DFT results

At the PBEsol level, palladium at the nickel position (PdNi) in orthorhombic NiSi (space group No. 59) (sublattice concentration 1/16) shows a density of states within about 0.4 eV of the Fermi level of 0.283 states/eV per atom.
At the HSE06 level, monoclinic As3HfNi4PTiZr (space group No. 6) shows a calculated band gap of 0.00 eV.
At the LDA level, the hexagonal MoNi3 (10-10) surface (space group No. 194) (4.3 Å thick film) shows a density of states within about 0.2 eV of the Fermi level of 0.770 states/eV per atom.
According to MACE-MPA-0 (machine-learned potential), tetragonal Mg2ScY3 (space group No. 123) has a volume of 28.1 Å³ per atom.